DFT results

| formula | symmetry | method | remark | net magnetization [Bohr magnetons per atom] |
|---|---|---|---|---|
| Co3CuInBi | P3m1 | DFT-LDA | doubtful: the smearing may have much effect on the result | 0.0 |